With PBE0, we obtain for substitutional C on the O site next to substitutional C on the Al site (C_O–C_Al) in sapphire (alumina) (remark: the host may rearrange around C_Al–C_O(+4); a level of C_Al–C_O may be missing) an E(3+/4+) - E_VBM of 1.85 eV.

With r2SCAN with HSE06 band edges, we obtain for substitutional vanadium on the Zn site in ordered ZnSe0.5S0.5 in P-4m2 a luminescence band width at 300 K for capture of a hole by the defect with charge 0 of 0.37 eV.

With r2SCAN, we obtain for a disordered solid solution of Gd2Si0.625Ge0.375O5 in P21/c an average magnitude of the local Gd spin moment (atomic spheres) of 6.86 Bohr magnetons.

With r2SCAN, we obtain for the (011) facet of CuAlTeS in I212121 (outermost layer Cu, subsurface Te, from the bulk band edges) a valence band maximum below the vacuum level of 5.02 eV.

With HSE06, we obtain for substitutional Se next to substitutional Se (Se_Si–Se_Si) in diamond cubic silicon in Fd-3m a binding energy of the complex (p-type limit, EF = Ev, energy cost of separating the pair) of 0.60 eV, a binding energy of the complex (EF = Ev + Eg/2, energy cost of separating the pair) of 1.67 eV, a binding energy of the complex (n-type limit, EF = Ec, energy cost of separating the pair) of 1.71 eV and a binding energy of the complex (neutral pair from neutral constituents, energy cost of separating the pair) of 1.71 eV.

With r2SCAN, we obtain for the (001) facet of Sc2Zn5In in Amm2 (outermost layer 2 Zn, subsurface Sc) an electron work function of 4.27 eV.

Calculations on the (10-14) facet of ordered Cd0.5Zn0.5Se0.5S0.5 in R3m (outermost layer Cd, subsurface S, from the bulk band edges) with HSE06 yield a valence band maximum below the vacuum level of 5.23 eV.

With r2SCAN, we obtain for phosphorus dissolved at low concentration in ScGe2 (scandium digermanide) in Cmcm (remark: it replaces Ge; with a chemical potential of 0.0 eV for the replaced atom) a solution energy relative to the elemental solute of -0.76 eV.

Calculations on the (010) facet of MnNbO4 in C2/m (outermost layer MnNbO4, subsurface MnNbO4, from the bulk band edges) with r2SCAN+U yield a valence band maximum below the vacuum level of 5.83 eV.

Calculations on Cd on Se's site in Mg2CdSe3 in Cc (site 4a at 0.37 0.09 0.12) with HSE06 yield an E(0/+) - E_VBM of 1.94 eV and a donor ionization energy (0/+) of 0.94 eV.

With r2SCAN, we obtain for the (10-11) facet of niobium indium carbide MAX phase (outermost layer Nb, subsurface C and, on the other side, outermost layer In, subsurface Nb and C) an average surface energy of 1.98 J/m² and a mean surface stress (fxx + fyy)/2 (tension positive) of 2.1 N/m.

Calculations on Li on Al's site next to Y on Al's site in wurtzite AlN in P63mc with PBE0 (remark: the host may rearrange around Li_Al–Y_Al(+1)) yield an E(-/+) - E_VBM of 1.50 eV.

With r2SCAN+rVV10, we obtain for the (0001) facet of Hf2Zr3P2Te4 in R-3m (outermost layer Te, subsurface Hf) an E_surf of 0.18 J/m².

Calculations on substitutional Fe on the Ga site next to substitutional C on the O site (Fe_Ga–C_O) in monoclinic gallium oxide with r2SCAN (remark: the host may rearrange around C_O–Fe_Ga(+5); C_O–Fe_Ga(+5) may not be converged) yield an E(3+/5+) - E_VBM of 0.84 eV.

Calculations on the (101) facet of ordered Sn0.75Ge0.25 in P-4m2 (outermost layer SnGe, subsurface Sn and, on the other side, outermost layer Sn, subsurface Sn and SnGe) with r2SCAN yield an average surface energy of 0.71 J/m² and a mean surface stress (fxx + fyy)/2 (tension positive) of 0.4 N/m.

With r2SCAN, we obtain for the (100) facet of K4SrU3O12 in Im-3m (outermost layer half a layer of K4O2, subsurface O) a vertical relaxation of surface potassium (negative towards the centre of the slab) of -0.06 angstrom and a vertical relaxation of surface oxygen (negative towards the centre of the slab) of -0.24 angstrom.